GaInSSe, freestanding sheet, bilayer, 0° twist, Se atop S
functional: PBE+rVV10L
remark: doubtful
electron affinity: 5.0 eV

ordered PtGe0.5Si0.5 (Pmn2_1, orthorhombic)
functional: PBE
density: 12.64 g/cm³
mean distance to the nearest neighbour: 2.482 Å
lattice constant a: 3.653 Å
lattice constant b: 5.806 Å
lattice constant c: 6.078 Å
mean distance from Pt to its 10 nearest neighbours: 2.739 Å